DFT results

1. zinc indium gallium oxide ZnInGaO4 (space group R3m), Mg dopant on a Ga site, ordered model, q = -1, n_def = 1×10²⁰ cm⁻³, T = 300 K, BTE-RTA without phonon-carrier scattering: r²SCAN + T-matrix and Boltzmann transport (remark: this method missed its lab check on dopants that give free carriers; the defect's scattering is probably a little low; the real, disordered material conducts heat much less well) Λph at 50% cumulative κph 160 nm